Compound	Symmetry	System	Functional	Remark	Result
beta-Ga$_2$O$_3$	-	(V$_{\mathrm{Ga}}$ + Zr$_{\mathrm{Ga}}$) complex, Ga sites: CN = 4 to O, d$_{avg}$ = 1.84 Å, and CN = 4 to O, d$_{avg}$ = 1.84 Å, M = 1 μB (q = -1), 0 μB (q = -2), metastable at q = -1	r²SCAN	it has rearranged away from the named sites; one charge is never the lowest (negative U); such barriers missed their lab check, and real ones can be far lower	electron capture barrier E$_b$ (classical, CCD, initial charge state q = -1) 0.28 eV
diamond cubic Si	-	(Co$_{\mathrm{i}}$ + Zn$_{\mathrm{Si}}$) complex, total magnetic moment 0 μB for q = +1 and 1 μB for q = 0	DD-r2SCAN	may be a broken-symmetry spin state; the spin is unsure; the carrier changes its orbital on the way; from an extrapolated curve; such barriers missed their lab check, and real ones can be far lower	classical activation energy for hole capture at charge 0, from the CC diagram 0.00 eV; nonradiative hole capture barrier in the Marcus approximation, charge state 0 before capture 0.00 eV
4H-SiC	-	(O$_{\mathrm{i}}$ + C$_{\mathrm{i}}$) complex, spin magnetic moments of 0 and 1 μB in charge states 0 and -1, respectively, metastable in charge state 0	DD-r2SCAN	such barriers missed their lab check, and real ones can be far lower	electron capture barrier E$_b$ (classical, CCD, initial charge state q = 0) 0.59 eV; Marcus activation energy for electron capture by the defect in charge state 0 0.58 eV; classical activation energy for hole capture at charge -1, from the CC diagram 1.38 eV; nonradiative hole capture barrier in the Marcus approximation, charge state -1 before capture 1.04 eV
monoclinic HfO2	P21/c	Sn on Hf's site next to interstitial H, net spin 1 μB at charge 0 and 0 μB at charge -1, in a metastable form at charge 0	DD-r2SCAN	one charge is never the lowest (negative U); it has rearranged away from the named sites; one vibration describes it poorly; the host also self-traps holes; such barriers missed their lab check, and real ones can be far lower	classical activation energy for hole capture at charge -1, from the CC diagram 0.59 eV; nonradiative hole capture barrier in the Marcus approximation, charge state -1 before capture 0.23 eV
quartz (SiO$_2$)	P3$_2$21	(V$_{\mathrm{O}}$ + F$_{\mathrm{O}}$) complex, spin magnetic moments of 1 and 0 μB in charge states +2 and +1, respectively, metastable in charge state +2	HISS	one charge is never the lowest (negative U); the pair isn't bound at some charges; such barriers missed their lab check, and real ones can be far lower	classical activation energy for hole capture at charge +1, from the CC diagram 0.34 eV
c-In$_2$O$_3$	-	point defect Ir$_{\mathrm{In}}$, 6-fold O-coordinated In site, mean distance 2.18 Å, total magnetic moment 2 μB for q = +2 and 1 μB for q = +1	r²SCAN	the host also self-traps holes; from an extrapolated curve; such barriers missed their lab check, and real ones can be far lower	classical activation energy for hole capture at charge +1, from the CC diagram 0.01 eV
wurtzite GaN	-	(V$_{\mathrm{N}}$ + Al$_{\mathrm{Ga}}$) complex, total magnetic moment 0 μB for q = +3 and 1 μB for q = +2	r²SCAN	one charge is never the lowest (negative U); the pair isn't bound at some charges; from an extrapolated curve; such barriers missed their lab check, and real ones can be far lower	electron capture barrier E$_b$ (classical, CCD, initial charge state q = +3) 0.60 eV
monoclinic ZrO2	P21/c	interstitial C, net spin 1 μB at charge +1 and 0 μB at charge 0	DD-r2SCAN	one charge is never the lowest (negative U); the host also self-traps holes; from an extrapolated curve; such barriers missed their lab check, and real ones can be far lower	classical activation energy for hole capture at charge 0, from the CC diagram 1.99 eV
zinc-blende ZnSe	F-43m	point defect H$_{\mathrm{i}}$, total magnetic moment 1 μB for q = 0 and 0 μB for q = -1	DD-r2SCAN	one charge is never the lowest (negative U); one vibration describes it poorly; from an extrapolated curve; such barriers missed their lab check, and real ones can be far lower	classical activation energy for hole capture at charge -1, from the CC diagram 0.24 eV
sapphire (Al$_2$O$_3$)	-	(V$_{\mathrm{O}}$ + N$_{\mathrm{O}}$) complex, spin magnetic moments of 0 and 1 μB in charge states +3 and +2, respectively, metastable in charge state +2	HSE	it has rearranged away from the named sites; a lower electronic state was found; one vibration describes it poorly; such barriers missed their lab check, and real ones can be far lower	classical activation energy for hole capture at charge +2, from the CC diagram 0.79 eV; nonradiative hole capture barrier in the Marcus approximation, charge state +2 before capture 0.39 eV
ordered Hf$_{0.5}$Zr$_{0.5}$O$_2$	Pc	point defect N$_{\mathrm{O}}$, O site, 2 Hf + 1 Zr neighbours at a mean 2.11 Å, net moment 1 μB at charge +2 and 0 μB at charge +1, metastable form at charge +2	r²SCAN	such barriers missed their lab check, and real ones can be far lower	electron capture barrier E$_b$ (classical, CCD, initial charge state q = +2) 1.31 eV; Marcus activation energy for electron capture by the defect in charge state +2 1.15 eV
rutile TiO$_2$	-	point defect Cu$_{\mathrm{Ti}}$, total magnetic moment 3 μB for q = 0 and 2 μB for q = -1	HSE	the same atoms are lower as another defect; depends on the cell's size; from an extrapolated curve; such barriers missed their lab check, and real ones can be far lower	electron capture barrier E$_b$ (classical, CCD, initial charge state q = 0) 1.33 eV; Marcus activation energy for electron capture by the defect in charge state 0 0.73 eV